First-principles data

crystal & symmetry & case & functional & remark & result \\
\hline
InGaNAs & R3m & (11-20) surface, 7.4 Å film & PBE & - & CBM depth below vacuum 4.39 eV \\
titanium(III) nitride (TiN) & I4/mmm, #139 & C_{N}, under +0.75% of biaxial strain in the (001) plane, 1 in 16 & r2SCAN & - & density of electronic states g(E) within roughly 0.4 eV on either side of the Fermi level 0.405 states/eV per atom \\
ordered TiPtSi0.5Ge0.5 & P-4m2, #115 & Ir_{Pt}, 1 in 8 & LDA & doubtful & total spin moment per cell 0.004 μ_B; largest atomic spin magnetic moment 0.000 μ_B \\
Mg3MnTe4 & P-4m2, #115 & - & PBE & - & largest atomic spin magnetic moment 4.166 μ_B \\